First-principles data

We ran r²SCAN on IrFeHfSc (space group F-43m) and found that its permittivity at 633 nm (ε1) is 8.5 and its permittivity at 633 nm (ε2) is 17.
We ran r²SCAN on Nb6InTe3Se5 (space group P-6) and found that its permittivity at 633 nm (ε1) is 13 and its permittivity at 633 nm (ε2) is 16.
We ran r²SCAN on Pt3AgP (space group C2/m) and found that its permittivity at 633 nm (ε1) is -2.0 and its permittivity at 633 nm (ε2) is 16.
We ran r²SCAN on SrMgAu2Si (space group I-4m2) and found that its permittivity at 633 nm (ε1) is -5.0 and its permittivity at 633 nm (ε2) is 23.
When AuNiLa2 (space group Pmn2_1) is calculated with r²SCAN, the permittivity at 633 nm (ε1) is -6.6 and the permittivity at 633 nm (ε2) is 19.
We ran r²SCAN on Sr4GeP (space group P4/mmm) and found that its permittivity at 633 nm (ε1) is 8.6 and its permittivity at 633 nm (ε2) is 5.7.
When ScHf2Zr (space group R3m) is calculated with r²SCAN, the permittivity at 633 nm (ε1) is -1.8 and the permittivity at 633 nm (ε2) is 19.
When RhHfCa (space group P4/nmm) is calculated with r²SCAN, the permittivity at 633 nm (ε1) is -2.2 and the permittivity at 633 nm (ε2) is 16.
We ran r²SCAN on In3PtSr3Ge2 (space group P-62m) and found that its permittivity at 633 nm (ε1) is -1.5 and its permittivity at 633 nm (ε2) is 28.
When CaCu2In (space group Pnma) is calculated with r²SCAN, the permittivity at 633 nm (ε1) is -11 and the permittivity at 633 nm (ε2) is 18.
We ran r²SCAN on Ca2AgAl4Si3 (space group P-4m2) and found that its permittivity at 633 nm (ε1) is 0.93 and its permittivity at 633 nm (ε2) is 21.
When La6Ge2SbSe3 (space group C2/m) is calculated with r2SCAN+rVV10, the permittivity at 633 nm (ε1) is 6.3 and the permittivity at 633 nm (ε2) is 7.2.
We ran r²SCAN on RuCaSi2 (space group P2_1/m) and found that its permittivity at 633 nm (ε1) is 4.1 and its permittivity at 633 nm (ε2) is 12.
We ran r²SCAN on In4AgCu (space group I4/mcm) and found that its permittivity at 633 nm (ε1) is -28 and its permittivity at 633 nm (ε2) is 27.
We ran r²SCAN on AuPtCa6 (space group Amm2) and found that its permittivity at 633 nm (ε1) is -8.5 and its permittivity at 633 nm (ε2) is 8.1.
We ran r²SCAN on Al7Ca6 (space group R-3m) and found that its permittivity at 633 nm (ε1) is -7.5 and its permittivity at 633 nm (ε2) is 13.
We ran r²SCAN on PtPd2Ti (space group Cmcm) and found that its permittivity at 633 nm (ε1) is 5.9 and its permittivity at 633 nm (ε2) is 42.
When InAg8Ca3 (space group R3m) is calculated with r²SCAN, the permittivity at 633 nm (ε1) is -13 and the permittivity at 633 nm (ε2) is 9.9.
We ran r²SCAN on Au2PdMg3La3 (space group P-62m) and found that its permittivity at 633 nm (ε1) is -7.1 and its permittivity at 633 nm (ε2) is 14.
When Ti3Te (space group Pm-3m) is calculated with r²SCAN, the permittivity at 633 nm (ε1) is -1.7 and the permittivity at 633 nm (ε2) is 23.
We ran r²SCAN on Ag3CaSr2 (space group P-3m1) and found that its permittivity at 633 nm (ε1) is -0.10 and its permittivity at 633 nm (ε2) is 8.7.
We ran r²SCAN on SnRh5LaP2 (space group P4/mmm) and found that its permittivity at 633 nm (ε1) is 4.2 and its permittivity at 633 nm (ε2) is 17.
When Ga3Mg5 (space group Fmmm) is calculated with r²SCAN, the permittivity at 633 nm (ε1) is -26 and the permittivity at 633 nm (ε2) is 27.
We ran r²SCAN on Pt5Fe4 (space group I4/mmm) and found that its permittivity at 633 nm (ε1) is -5.6 and its permittivity at 633 nm (ε2) is 33.
We ran r²SCAN on Y3PtIn3Ge2 (space group P-62m) and found that its permittivity at 633 nm (ε1) is 9.3 and its permittivity at 633 nm (ε2) is 21.
When Ir2Sr3O7 (space group I4/mmm) is calculated with r²SCAN, the permittivity at 633 nm (ε1) is 3.9 and the permittivity at 633 nm (ε2) is 0.52.
We ran r²SCAN on Ti2Nb2Co (space group I4/mmm) and found that its permittivity at 633 nm (ε1) is -9.0 and its permittivity at 633 nm (ε2) is 28.
We ran r2SCAN+rVV10 on Bi2PtBa (space group Cmmm) and found that its permittivity at 633 nm (ε1) is 3.8 and its permittivity at 633 nm (ε2) is 18.
When HfWMn2 (space group P4/mmm) is calculated with r²SCAN, the permittivity at 633 nm (ε1) is 16 and the permittivity at 633 nm (ε2) is 37.
When Be2Au2Cu3 (space group C2/m) is calculated with r²SCAN, the permittivity at 633 nm (ε1) is -16 and the permittivity at 633 nm (ε2) is 14.
When La3Sb2As (space group Immm) is calculated with r2SCAN+rVV10, the permittivity at 633 nm (ε1) is 8.5 and the permittivity at 633 nm (ε2) is 8.9.
We ran r²SCAN on Sr2Au4Al3Sn (space group P-4m2) and found that its permittivity at 633 nm (ε1) is -17 and its permittivity at 633 nm (ε2) is 19.